Calculated properties

formula  symmetry  system  method  remark  nearest-neighbour Cd–S distance, charge state -2 [Å]  cadmium displacement from the lattice site in the -2 charge state [Å]
ordered GeSe0.25S0.75  P-1  Cd_Ge, ordered compound, not a random alloy, Wyckoff site 2i, 3 × S at d_avg = 2.44 Å  r²SCAN+rVV10  this charge state isn't settled  2.65  0.36